With rev-vdW-DF2, we obtain for Ga(NEt2)3 adsorbed on bare Cu(111) (coverage 0.67 per nm², intact) a shortest interfacial Ga-Cu bond, adsorbate Ga to substrate Cu of 2.53 Å.